Relaxed structures from a DFT study of Si on C's site at the Si core of the basal 90° Shockley partial in SiC (P63mc)

They can include metastable forms and reference structures, such as a clean host or a free molecule. Learned potentials proposed many of the starting structures, and made any amorphous part.

The defect in the dipole's cell (C447Si449, charge +2), relaxed in r2SCAN:
896
Lattice="19.5304 -20.1947 -1.4829 17.7455 20.1947 1.5496 0 0 12.3107" pbc="T T T"
C 7.011 -2.976 -0.083
Si 5.333 -2.252 -0.098
C 19.096 -17.97 -0.011
Si 20.901 -17.346 -0.02
C 20.98 -15.453 0
C 15.688 -15.406 0.011
Si 17.467 -14.79 0.009
Si 22.776 -14.831 0.001
C 17.499 -12.902 0.022
C 22.812 -12.926 0.023
Si 15.739 -12.265 0.025
Si 21.041 -12.289 0.024
Si 26.388 -12.327 0.044
C 10.429 -10.405 0.029
C 15.736 -10.39 0.038
C 21.05 -10.394 0.038
C 26.396 -10.409 0.047
Si 13.964 -9.769 0.038
Si 19.272 -9.759 0.041
Si 24.614 -9.764 0.043
C 8.648 -7.944 0.006
Si 10.42 -7.348 0.039
C 31.808 -5.334 0.039
Si 6.934 -4.848 -0.031
Si 28.154 -4.655 0.014
C 33.71 -2.808 0.022
C 28.124 -2.715 -0.02
Si 31.934 -2.163 0.027
C 13.942 -7.893 0.052
C 19.249 -7.864 0.054
C 24.607 -7.848 0.052
C 29.971 -7.844 0.052
Si 15.698 -7.253 0.058
Si 21.02 -7.235 0.055
Si 26.388 -7.212 0.053
C 10.413 -5.502 0.061
C 15.647 -5.371 0.077
C 20.968 -5.341 0.067
C 26.365 -5.296 0.055
Si 12.14 -4.813 0.081
Si 17.395 -4.725 0.076
Si 22.734 -4.703 0.065
C 12.085 -2.93 0.126
C 17.284 -2.833 0.092
C 22.621 -2.805 0.075
Si 15.485 -2.217 0.11
Si 20.79 -2.189 0.081
Si 26.207 -2.123 0.059
C 15.263 -0.333 0.135
C 20.571 -0.304 0.087
C 25.799 -0.241 0.115
Si 18.766 0.323 0.096
Si 24.002 0.37 0.098
Si 10.321 -2.405 0.154
Si 13.432 0.278 0.188
C 9.898 -0.573 0.45
C 8.311 -0.558 1.101
Si 7.891 -2.389 1.442
C 2.929 -0.319 1.426
Si 4.76 0.291 1.373
C 4.937 2.181 1.437
Si 6.779 2.764 1.44
Si 18.248 -17.328 1.532
C 23.655 -15.475 1.536
C 18.325 -15.439 1.545
Si 20.112 -14.811 1.543
Si 7.766 -7.342 1.538
C 7.779 -5.489 1.522
C 4.435 -2.874 1.453
Si 2.713 -2.214 1.461
C 34.861 -0.292 1.535
Si 29.07 -0.156 1.526
Si 36.681 0.334 1.529
Si 31.425 0.495 1.542
Si 33.367 2.914 1.55
C 6.819 4.671 1.495
Si 10.429 10.418 1.543
C 15.799 12.306 1.536
C 21.099 12.286 1.536
Si 17.584 12.929 1.533
Si 22.87 12.892 1.536
Si 12.241 12.953 1.533
C 17.642 14.824 1.516
C 22.907 14.767 1.514
Si 14.093 15.478 1.518
Si 19.434 15.452 1.508
C 19.55 17.35 1.481
Si 17.808 17.994 1.489
Si 14.838 -14.758 1.554
C 25.486 -12.953 1.576
C 14.857 -12.883 1.564
C 20.149 -12.914 1.56
Si 13.093 -12.257 1.565
Si 18.385 -12.278 1.564
Si 23.711 -12.304 1.567
C 13.088 -10.396 1.574
C 18.388 -10.392 1.578
C 23.722 -10.399 1.579
Si 11.313 -9.794 1.57
Si 16.614 -9.759 1.58
Si 21.94 -9.761 1.58
Si 27.289 -9.768 1.589
C 11.303 -7.936 1.578
C 16.589 -7.872 1.595
C 21.924 -7.856 1.592
C 27.29 -7.84 1.592
Si 13.055 -7.29 1.593
Si 18.352 -7.241 1.596
Si 23.701 -7.225 1.593
Si 29.075 -7.205 1.59
C 13.021 -5.419 1.616
C 18.298 -5.354 1.612
C 23.661 -5.321 1.603
C 29.078 -5.263 1.584
Si 9.542 -4.912 1.601
Si 14.754 -4.748 1.621
Si 20.055 -4.716 1.61
Si 25.44 -4.678 1.6
Si 30.922 -4.703 1.578
C 14.655 -2.857 1.648
C 19.941 -2.82 1.624
C 25.35 -2.768 1.61
C 30.966 -2.79 1.566
Si 29.085 -2.346 1.572
Si 18.128 -2.201 1.632
Si 23.478 -2.169 1.615
Si 34.659 -2.191 1.552
C 17.929 -0.316 1.644
C 23.196 -0.287 1.628
Si 21.402 0.338 1.625
Si 26.558 0.502 1.612
C 10.512 2.083 1.645
C 15.942 2.201 1.636
C 21.248 2.23 1.611
C 31.573 2.338 1.553
C 26.458 2.352 1.593
Si 12.306 2.765 1.64
Si 17.701 2.837 1.62
Si 22.976 2.887 1.602
Si 28.178 3.016 1.56
C 12.239 4.667 1.598
C 17.617 4.725 1.596
C 22.921 4.767 1.588
C 28.181 4.862 1.568
Si 8.627 5.279 1.559
Si 14.022 5.326 1.594
Si 19.377 5.367 1.59
Si 24.656 5.45 1.582
Si 29.949 5.465 1.565
C 8.635 7.21 1.553
C 13.993 7.234 1.573
C 19.34 7.258 1.573
C 24.641 7.312 1.574
C 29.952 7.328 1.574
Si 12.205 7.853 1.566
Si 17.558 7.878 1.571
Si 22.865 7.904 1.571
Si 28.18 7.939 1.574
C 12.207 9.767 1.55
C 17.55 9.769 1.555
C 22.855 9.772 1.559
Si 15.776 10.402 1.551
Si 21.086 10.401 1.553
Si 26.396 10.392 1.566
C 9.558 -3.084 1.665
Si 12.87 -2.258 1.673
Si 16.11 0.309 1.665
C 12.582 -0.377 1.754
Si 10.707 0.185 1.889
Si 7.493 0.206 2.749
C 5.619 -0.36 2.883
Si 6.934 -4.848 3.046
C 7.011 -2.976 2.994
Si 5.333 -2.252 2.979
Si 2.074 0.32 2.974
C 7.685 2.103 2.969
C 2.238 2.211 2.995
Si 4.056 2.823 2.984
Si 5.93 5.325 3.035
Si 22.07 15.425 3.045
C 16.884 17.363 3.032
C 19.101 -17.97 3.066
Si 20.904 -17.346 3.057
C 20.982 -15.453 3.078
C 15.687 -15.419 3.09
Si 17.467 -14.795 3.088
Si 22.777 -14.831 3.079
C 17.498 -12.905 3.101
C 22.813 -12.926 3.102
Si 15.738 -12.267 3.105
Si 21.042 -12.288 3.102
Si 26.388 -12.327 3.122
C 10.428 -10.403 3.106
C 15.736 -10.392 3.117
C 21.051 -10.393 3.117
C 26.396 -10.409 3.126
Si 13.964 -9.769 3.116
Si 19.273 -9.759 3.119
Si 24.615 -9.764 3.122
C 8.647 -7.943 3.083
C 13.942 -7.894 3.13
C 19.251 -7.863 3.133
C 24.608 -7.847 3.13
C 29.973 -7.846 3.13
Si 10.42 -7.347 3.116
Si 15.697 -7.254 3.136
Si 21.022 -7.234 3.133
Si 26.389 -7.212 3.133
C 10.412 -5.502 3.139
C 20.971 -5.34 3.146
C 26.367 -5.293 3.141
C 31.812 -5.337 3.118
Si 22.739 -4.7 3.147
C 33.719 -2.812 3.094
Si 31.947 -2.17 3.087
C 32.202 -0.263 3.057
C 25.832 -0.238 3.141
Si 24.03 0.372 3.143
Si 34.039 0.356 3.071
C 34.195 2.244 3.084
C 23.871 2.262 3.134
Si 9.546 2.688 3.137
Si 20.356 2.854 3.149
Si 25.562 2.99 3.127
Si 30.771 2.983 3.117
C 9.528 4.621 3.116
C 14.938 4.707 3.138
C 20.278 4.738 3.132
C 25.548 4.841 3.112
C 30.812 4.839 3.11
Si 11.321 5.289 3.128
Si 16.709 5.352 3.131
Si 22.027 5.389 3.125
Si 27.299 5.486 3.106
C 11.311 7.212 3.107
C 16.673 7.249 3.112
C 21.996 7.272 3.112
C 27.295 7.338 3.111
Si 9.53 7.851 3.092
Si 14.885 7.866 3.109
Si 20.217 7.887 3.11
Si 25.517 7.927 3.111
C 9.536 9.774 3.081
C 14.883 9.766 3.092
C 20.207 9.769 3.095
C 25.511 9.782 3.105
Si 13.106 10.403 3.087
Si 18.437 10.403 3.091
Si 23.735 10.394 3.096
C 13.126 12.317 3.074
C 18.457 12.299 3.074
C 23.738 12.265 3.08
Si 14.919 12.937 3.072
Si 20.233 12.92 3.071
C 14.971 14.839 3.057
C 20.288 14.809 3.05
Si 16.777 15.462 3.051
C 15.647 -5.372 3.155
Si 12.139 -4.813 3.159
Si 17.394 -4.726 3.154
Si 28.159 -4.661 3.155
C 12.085 -2.93 3.203
C 17.282 -2.834 3.171
C 22.633 -2.8 3.163
C 28.133 -2.718 3.173
Si 10.321 -2.405 3.232
Si 15.483 -2.218 3.188
Si 20.798 -2.19 3.164
Si 26.219 -2.122 3.152
C 15.261 -0.334 3.214
C 20.594 -0.304 3.177
Si 18.775 0.324 3.181
C 13.249 2.169 3.191
C 18.611 2.215 3.161
C 29.001 2.473 3.16
Si 15.021 2.816 3.171
Si 13.43 0.278 3.266
C 9.898 -0.573 3.528
Si 28.688 0.704 3.542
C 8.31 -0.558 4.179
C 4.435 -2.874 4.53
Si 7.89 -2.389 4.52
Si 2.712 -2.214 4.538
C 2.928 -0.319 4.503
Si 4.76 0.292 4.45
C 4.937 2.181 4.514
Si 6.779 2.764 4.518
C 18.002 19.89 4.544
Si 18.256 -17.329 4.611
C 23.656 -15.475 4.614
C 18.328 -15.44 4.623
Si 14.835 -14.769 4.631
Si 20.114 -14.811 4.621
C 14.852 -12.891 4.641
C 20.15 -12.913 4.638
Si 13.092 -12.254 4.644
Si 18.385 -12.279 4.642
Si 23.712 -12.303 4.646
Si 11.313 -9.792 4.648
Si 7.765 -7.342 4.616
C 7.778 -5.489 4.599
C 31.009 -2.783 4.643
Si 34.669 -2.192 4.627
C 34.878 -0.293 4.606
Si 36.69 0.333 4.603
Si 31.491 0.387 4.633
Si 26.616 0.609 4.608
C 31.591 2.277 4.639
Si 33.375 2.894 4.633
C 6.819 4.671 4.572
Si 8.627 5.279 4.637
Si 29.946 5.481 4.647
C 8.635 7.21 4.631
Si 12.205 7.853 4.644
Si 17.558 7.878 4.648
Si 22.866 7.903 4.648
C 12.208 9.767 4.628
C 17.55 9.77 4.632
C 22.856 9.772 4.637
Si 10.43 10.417 4.62
Si 15.776 10.402 4.628
Si 21.087 10.401 4.631
Si 26.395 10.394 4.643
C 15.799 12.306 4.612
C 21.098 12.286 4.613
Si 17.584 12.929 4.609
Si 22.87 12.893 4.613
Si 12.243 12.95 4.612
C 17.642 14.824 4.592
C 22.907 14.767 4.591
Si 14.097 15.475 4.594
Si 19.435 15.452 4.585
C 19.55 17.349 4.556
Si 17.809 17.993 4.564
C 25.486 -12.953 4.654
C 13.088 -10.395 4.653
C 18.388 -10.392 4.655
C 23.723 -10.397 4.658
Si 16.615 -9.759 4.658
Si 21.942 -9.759 4.658
Si 27.29 -9.767 4.668
C 11.302 -7.935 4.655
C 16.589 -7.872 4.672
C 21.928 -7.853 4.67
C 27.295 -7.838 4.67
Si 13.055 -7.289 4.67
Si 18.353 -7.241 4.674
Si 23.706 -7.22 4.671
Si 29.084 -7.211 4.673
C 13.02 -5.419 4.694
C 18.298 -5.354 4.689
C 23.669 -5.314 4.683
C 29.102 -5.283 4.673
Si 9.542 -4.912 4.679
Si 14.753 -4.748 4.698
Si 20.055 -4.716 4.688
Si 25.447 -4.662 4.686
Si 30.931 -4.695 4.657
C 9.558 -3.084 4.742
C 14.654 -2.857 4.726
C 19.94 -2.822 4.7
C 25.371 -2.743 4.706
Si 18.128 -2.202 4.709
Si 23.504 -2.165 4.702
Si 29.223 -2.124 4.656
C 17.929 -0.317 4.72
C 23.29 -0.275 4.72
C 29.719 -0.242 4.7
Si 16.11 0.309 4.742
Si 21.442 0.344 4.712
C 10.512 2.083 4.723
C 15.943 2.201 4.713
C 21.261 2.231 4.689
C 26.404 2.446 4.678
Si 12.306 2.765 4.718
Si 17.702 2.837 4.697
Si 22.99 2.886 4.677
Si 28.13 3.103 4.665
C 12.239 4.667 4.676
C 17.617 4.725 4.673
C 22.926 4.765 4.665
C 28.169 4.919 4.667
Si 14.021 5.326 4.672
Si 19.378 5.367 4.667
Si 24.662 5.444 4.659
C 13.993 7.234 4.651
C 19.34 7.259 4.65
C 24.644 7.309 4.65
C 29.954 7.338 4.655
Si 28.178 7.941 4.653
Si 12.869 -2.258 4.751
C 12.58 -0.377 4.832
Si 10.707 0.185 4.966
Si 7.493 0.206 5.827
C 5.617 -0.36 5.961
C 7.685 2.103 6.047
C 19.106 -17.97 6.146
Si 20.906 -17.345 6.137
Si 6.934 -4.847 6.124
C 7.01 -2.976 6.072
Si 5.332 -2.252 6.057
Si 2.075 0.32 6.052
C 2.239 2.211 6.074
Si 4.057 2.823 6.062
Si 5.93 5.326 6.113
Si 14.921 12.935 6.149
Si 20.233 12.92 6.148
C 14.975 14.835 6.134
C 20.287 14.809 6.128
Si 22.069 15.425 6.122
Si 16.779 15.461 6.128
C 16.891 17.361 6.107
C 20.983 -15.452 6.156
C 15.688 -15.421 6.166
Si 17.467 -14.796 6.164
Si 22.778 -14.83 6.157
C 17.498 -12.905 6.177
C 22.813 -12.926 6.18
Si 15.738 -12.269 6.182
Si 21.042 -12.288 6.18
Si 26.388 -12.326 6.2
C 10.429 -10.398 6.185
C 15.735 -10.392 6.193
C 21.051 -10.392 6.194
C 26.397 -10.408 6.204
Si 13.964 -9.768 6.194
Si 19.273 -9.759 6.196
Si 24.618 -9.759 6.199
C 8.647 -7.942 6.161
C 13.942 -7.893 6.208
C 19.251 -7.863 6.21
C 24.616 -7.838 6.208
C 29.977 -7.848 6.212
Si 10.42 -7.347 6.194
Si 15.697 -7.253 6.213
Si 21.023 -7.233 6.211
Si 26.4 -7.198 6.21
C 10.412 -5.502 6.217
C 15.646 -5.372 6.233
C 20.972 -5.339 6.223
C 26.391 -5.269 6.215
C 31.818 -5.333 6.197
Si 12.139 -4.813 6.236
Si 17.393 -4.726 6.231
Si 22.739 -4.698 6.222
Si 28.193 -4.621 6.205
C 17.281 -2.834 6.247
C 22.631 -2.799 6.232
C 33.745 -2.822 6.175
C 28.207 -2.645 6.196
Si 20.799 -2.191 6.236
Si 31.989 -2.171 6.177
Si 26.304 -2.092 6.227
C 20.6 -0.305 6.241
C 32.293 -0.273 6.157
Si 34.077 0.347 6.16
Si 24.125 0.409 6.25
Si 29.097 0.57 6.173
C 18.612 2.215 6.235
C 34.212 2.24 6.166
C 23.876 2.275 6.226
C 28.97 2.38 6.185
Si 9.546 2.688 6.215
Si 15.021 2.816 6.248
Si 20.358 2.855 6.225
Si 25.56 3.002 6.228
Si 30.784 2.958 6.177
C 9.528 4.621 6.194
C 14.938 4.707 6.216
C 20.278 4.739 6.207
C 30.799 4.818 6.182
C 25.543 4.854 6.207
Si 11.321 5.289 6.206
Si 16.71 5.352 6.209
Si 22.027 5.389 6.202
Si 27.287 5.51 6.199
C 11.311 7.212 6.185
C 16.673 7.249 6.19
C 21.996 7.272 6.189
C 27.29 7.355 6.194
Si 9.53 7.852 6.17
Si 14.885 7.866 6.187
Si 20.217 7.887 6.187
Si 25.513 7.934 6.19
C 9.537 9.775 6.16
C 14.883 9.766 6.17
C 20.207 9.769 6.172
C 25.508 9.787 6.182
Si 13.106 10.403 6.165
Si 18.437 10.403 6.168
Si 23.733 10.397 6.174
C 13.127 12.316 6.153
C 18.456 12.299 6.151
C 23.737 12.266 6.157
C 12.085 -2.93 6.281
Si 10.32 -2.405 6.309
Si 15.483 -2.218 6.265
C 15.26 -0.334 6.29
C 26.128 -0.18 6.273
Si 13.43 0.278 6.343
Si 18.779 0.324 6.251
C 13.249 2.169 6.268
C 9.897 -0.573 6.606
C 8.31 -0.558 7.257
Si 4.759 0.292 7.529
C 4.434 -2.874 7.609
Si 7.89 -2.389 7.598
Si 2.712 -2.214 7.617
C 2.926 -0.319 7.583
C 29.695 -0.224 7.644
C 4.936 2.181 7.592
Si 6.779 2.764 7.596
C 19.552 17.349 7.634
Si 17.811 17.993 7.642
C 18.004 19.89 7.624
Si 18.251 -17.329 7.687
C 23.655 -15.475 7.692
C 18.327 -15.44 7.7
Si 14.836 -14.765 7.707
Si 20.112 -14.811 7.698
C 25.486 -12.953 7.731
C 14.856 -12.887 7.718
C 20.149 -12.914 7.715
Si 13.093 -12.255 7.719
Si 18.384 -12.279 7.719
Si 23.712 -12.302 7.723
C 13.088 -10.395 7.729
C 18.388 -10.392 7.732
C 23.724 -10.395 7.735
Si 11.313 -9.792 7.727
Si 16.614 -9.759 7.735
Si 21.943 -9.758 7.735
Si 27.291 -9.764 7.745
C 11.302 -7.935 7.734
C 16.589 -7.872 7.749
C 21.93 -7.851 7.747
C 27.297 -7.832 7.747
Si 7.765 -7.342 7.694
Si 13.054 -7.289 7.748
Si 23.708 -7.216 7.748
Si 29.084 -7.199 7.748
C 7.778 -5.489 7.677
C 29.101 -5.259 7.743
Si 30.934 -4.685 7.735
C 31.015 -2.776 7.721
Si 34.679 -2.193 7.711
Si 29.232 -2.1 7.713
C 34.898 -0.296 7.7
Si 36.698 0.332 7.689
Si 31.493 0.386 7.686
C 31.59 2.276 7.706
Si 33.375 2.891 7.706
Si 28.145 3.054 7.742
C 6.819 4.671 7.65
C 22.92 4.768 7.743
C 28.173 4.889 7.72
Si 8.627 5.279 7.715
Si 14.022 5.326 7.75
Si 19.378 5.367 7.744
Si 24.651 5.458 7.738
Si 29.944 5.471 7.725
C 8.635 7.21 7.709
C 13.994 7.234 7.729
C 19.341 7.258 7.728
C 24.638 7.319 7.729
C 29.951 7.333 7.729
Si 12.205 7.852 7.722
Si 17.558 7.878 7.726
Si 22.862 7.907 7.726
Si 28.178 7.948 7.73
C 12.209 9.766 7.706
C 17.551 9.77 7.71
C 22.853 9.775 7.714
Si 10.432 10.417 7.7
Si 15.776 10.402 7.706
Si 21.085 10.402 7.709
Si 26.395 10.395 7.722
C 15.8 12.305 7.69
C 21.097 12.287 7.691
Si 17.584 12.929 7.687
Si 22.869 12.894 7.691
Si 12.245 12.953 7.691
C 17.643 14.823 7.67
C 22.907 14.768 7.669
Si 14.107 15.471 7.674
Si 19.435 15.451 7.663
Si 18.352 -7.241 7.751
C 13.02 -5.419 7.771
C 18.297 -5.354 7.766
C 23.673 -5.309 7.756
Si 9.542 -4.912 7.757
Si 14.753 -4.748 7.776
Si 20.054 -4.715 7.764
Si 25.453 -4.651 7.752
C 9.558 -3.084 7.82
C 14.654 -2.857 7.803
C 19.94 -2.821 7.773
C 25.379 -2.732 7.754
Si 12.869 -2.258 7.829
Si 18.128 -2.202 7.784
Si 23.506 -2.162 7.762
C 17.93 -0.316 7.792
C 23.283 -0.275 7.765
Si 16.111 0.309 7.817
Si 21.441 0.344 7.769
C 10.512 2.083 7.801
C 15.943 2.201 7.789
C 21.253 2.231 7.764
C 26.421 2.411 7.773
Si 12.306 2.765 7.795
Si 17.703 2.837 7.773
Si 22.979 2.888 7.763
C 12.239 4.667 7.753
C 17.618 4.725 7.75
C 12.58 -0.377 7.91
Si 10.707 0.185 8.044
Si 26.671 0.577 7.97
Si 7.493 0.206 8.905
C 5.618 -0.36 9.039
C 7.01 -2.976 9.15
Si 5.332 -2.252 9.135
Si 2.074 0.32 9.135
Si 28.831 0.566 9.056
C 7.685 2.103 9.124
Si 4.057 2.823 9.141
C 19.097 -17.97 9.225
Si 20.902 -17.346 9.215
C 20.981 -15.453 9.233
C 15.686 -15.42 9.242
Si 17.465 -14.796 9.241
Si 22.776 -14.831 9.235
C 8.647 -7.943 9.239
Si 6.934 -4.848 9.202
C 32.262 -0.274 9.228
Si 34.058 0.349 9.233
C 2.239 2.211 9.153
C 34.207 2.24 9.241
C 29.008 2.415 9.244
Si 30.771 2.962 9.248
Si 5.93 5.326 9.191
Si 9.53 7.851 9.248
C 9.536 9.774 9.237
C 14.884 9.767 9.248
Si 13.107 10.403 9.243
Si 18.436 10.403 9.246
C 13.129 12.318 9.231
C 18.456 12.299 9.229
C 23.737 12.266 9.235
Si 14.922 12.934 9.228
Si 20.233 12.921 9.226
C 14.978 14.834 9.215
C 20.287 14.809 9.206
Si 22.069 15.425 9.2
Si 16.782 15.46 9.208
C 16.898 17.359 9.189
C 17.498 -12.905 9.255
C 22.812 -12.926 9.256
Si 15.738 -12.266 9.258
Si 21.042 -12.288 9.257
Si 26.388 -12.326 9.277
C 10.427 -10.404 9.263
C 15.736 -10.391 9.271
C 21.051 -10.393 9.27
C 26.397 -10.408 9.28
Si 13.964 -9.769 9.272
Si 19.273 -9.759 9.273
Si 24.618 -9.759 9.276
C 13.942 -7.894 9.285
C 19.251 -7.862 9.287
C 24.615 -7.838 9.285
C 29.977 -7.848 9.284
Si 10.42 -7.347 9.272
Si 15.697 -7.254 9.291
Si 21.022 -7.233 9.287
Si 26.398 -7.196 9.285
C 10.412 -5.502 9.294
C 15.646 -5.372 9.31
C 20.971 -5.339 9.298
C 26.383 -5.266 9.289
C 31.816 -5.33 9.276
Si 12.139 -4.813 9.314
Si 17.393 -4.726 9.309
Si 22.738 -4.698 9.295
Si 28.18 -4.607 9.273
C 17.282 -2.834 9.324
C 22.631 -2.797 9.299
C 33.738 -2.82 9.254
C 28.173 -2.614 9.253
Si 15.483 -2.218 9.342
Si 20.798 -2.188 9.308
Si 31.978 -2.169 9.256
Si 26.224 -2.089 9.312
C 20.598 -0.302 9.309
Si 18.777 0.324 9.323
Si 24.031 0.376 9.34
C 13.249 2.169 9.345
C 18.61 2.215 9.313
C 23.855 2.267 9.303
Si 9.546 2.688 9.293
Si 15.021 2.816 9.325
Si 20.355 2.854 9.304
Si 25.537 3.01 9.292
C 9.528 4.621 9.271
C 14.938 4.707 9.293
C 20.277 4.738 9.286
C 30.811 4.827 9.255
C 25.535 4.86 9.275
Si 11.321 5.289 9.284
Si 16.71 5.351 9.286
Si 22.026 5.39 9.282
Si 27.285 5.505 9.257
C 11.311 7.212 9.263
C 16.673 7.249 9.268
C 21.996 7.273 9.268
C 27.29 7.353 9.263
Si 14.886 7.866 9.265
Si 20.217 7.887 9.265
Si 25.512 7.933 9.267
C 20.206 9.77 9.25
C 25.508 9.787 9.261
Si 23.733 10.397 9.252
C 12.085 -2.93 9.359
Si 10.321 -2.405 9.387
C 15.261 -0.333 9.366
C 25.815 -0.225 9.395
Si 13.43 0.278 9.42
C 9.898 -0.573 9.683
C 8.31 -0.558 10.334
C 29.636 -0.219 10.582
Si 4.76 0.292 10.607
C 4.435 -2.874 10.687
Si 7.891 -2.389 10.675
Si 2.713 -2.214 10.695
C 2.929 -0.319 10.662
Si 31.41 0.389 10.732
C 4.937 2.181 10.67
Si 6.779 2.764 10.674
C 6.819 4.671 10.728
C 22.907 14.768 10.747
Si 19.435 15.452 10.742
C 19.551 17.349 10.715
Si 17.81 17.993 10.724
C 18.003 19.89 10.711
Si 18.244 -17.329 10.766
C 23.655 -15.475 10.769
C 18.324 -15.44 10.778
Si 14.835 -14.761 10.782
Si 20.111 -14.812 10.775
C 25.486 -12.953 10.809
C 14.856 -12.885 10.795
C 20.149 -12.914 10.792
Si 13.092 -12.257 10.798
Si 18.385 -12.278 10.796
Si 23.711 -12.303 10.799
C 13.088 -10.397 10.808
C 18.388 -10.392 10.809
C 23.722 -10.397 10.811
Si 11.313 -9.794 10.804
Si 16.615 -9.759 10.812
Si 21.94 -9.76 10.812
Si 27.29 -9.766 10.821
C 11.302 -7.937 10.811
C 16.589 -7.871 10.827
C 21.925 -7.855 10.824
C 27.294 -7.836 10.823
Si 7.766 -7.342 10.772
Si 13.054 -7.29 10.826
Si 18.352 -7.241 10.829
Si 23.702 -7.223 10.825
Si 29.081 -7.205 10.817
C 7.779 -5.489 10.755
C 13.021 -5.419 10.849
C 18.298 -5.353 10.843
C 23.661 -5.319 10.832
C 29.095 -5.274 10.805
Si 9.542 -4.912 10.834
Si 20.055 -4.715 10.841
Si 25.437 -4.67 10.83
Si 30.922 -4.685 10.811
C 19.941 -2.82 10.849
C 25.341 -2.764 10.836
C 30.989 -2.772 10.796
Si 23.477 -2.165 10.845
Si 34.663 -2.191 10.792
Si 29.198 -2.089 10.772
C 34.863 -0.292 10.784
Si 36.682 0.334 10.77
C 21.247 2.231 10.846
C 31.584 2.277 10.774
C 26.397 2.439 10.82
Si 22.976 2.887 10.841
Si 33.364 2.89 10.779
Si 28.135 3.092 10.76
C 12.239 4.667 10.831
C 17.617 4.725 10.828
C 22.921 4.767 10.824
C 28.167 4.915 10.783
Si 8.627 5.279 10.793
Si 14.022 5.326 10.827
Si 19.377 5.367 10.822
Si 24.657 5.448 10.82
Si 29.947 5.477 10.793
C 8.635 7.21 10.786
C 13.994 7.234 10.806
C 19.34 7.258 10.806
C 24.642 7.312 10.81
C 29.953 7.337 10.805
Si 12.205 7.853 10.8
Si 17.558 7.878 10.804
Si 22.865 7.904 10.805
Si 28.177 7.939 10.807
C 12.208 9.766 10.784
C 17.551 9.77 10.788
C 22.855 9.773 10.792
Si 10.432 10.417 10.775
Si 15.776 10.402 10.785
Si 21.086 10.401 10.787
Si 26.395 10.393 10.799
C 15.8 12.306 10.77
C 21.098 12.287 10.769
Si 17.584 12.929 10.766
Si 22.869 12.893 10.769
Si 12.244 12.955 10.768
C 17.643 14.823 10.75
Si 14.104 15.473 10.752
Si 14.754 -4.748 10.854
C 9.558 -3.084 10.898
C 14.655 -2.857 10.881
Si 12.87 -2.258 10.906
Si 18.128 -2.201 10.861
C 17.929 -0.316 10.868
C 23.205 -0.282 10.865
Si 16.11 0.309 10.894
Si 21.407 0.34 10.86
Si 26.528 0.584 10.931
C 10.512 2.083 10.878
C 15.942 2.201 10.867
Si 12.306 2.765 10.873
Si 17.701 2.837 10.851
C 12.582 -0.377 10.987
Si 10.708 0.185 11.122
Si 28.664 0.682 11.813
Si 7.494 0.206 11.982
C 5.619 -0.36 12.116
Si 2.073 0.32 12.21
C 7.686 2.103 12.202
C 2.237 2.211 12.23
Si 4.056 2.823 12.218
C 32.165 -0.256 12.317
Si 34.016 0.356 12.316
C 34.191 2.244 12.322
C 28.991 2.45 12.268
Si 30.762 2.973 12.299
C 9.528 4.621 12.349
C 30.808 4.834 12.328
Si 5.93 5.325 12.268
Si 27.298 5.485 12.344
C 11.311 7.212 12.34
C 16.673 7.249 12.346
C 21.995 7.272 12.346
C 27.294 7.338 12.348
Si 9.53 7.852 12.326
Si 14.885 7.866 12.342
Si 20.217 7.887 12.343
Si 25.517 7.928 12.346
C 9.536 9.775 12.314
C 14.883 9.767 12.326
C 20.207 9.769 12.328
C 25.51 9.783 12.339
Si 13.106 10.403 12.321
Si 18.437 10.403 12.324
Si 23.735 10.395 12.329
C 13.127 12.317 12.308
C 18.456 12.299 12.307
C 23.738 12.265 12.312
Si 14.92 12.936 12.307
Si 20.233 12.92 12.304
C 14.973 14.837 12.295
C 20.288 14.809 12.284
Si 22.07 15.425 12.278
Si 16.778 15.462 12.286
C 16.887 17.363 12.269
C 13.249 2.169 12.424
C 18.605 2.215 12.392
C 23.865 2.263 12.383
Si 9.547 2.688 12.37
Si 15.021 2.816 12.403
Si 20.351 2.855 12.382
Si 25.56 2.988 12.368
C 14.938 4.707 12.371
C 20.276 4.739 12.364
C 25.546 4.841 12.364
Si 11.321 5.289 12.361
Si 16.71 5.351 12.364
Si 22.025 5.39 12.359
C 18.001 19.89 13.784
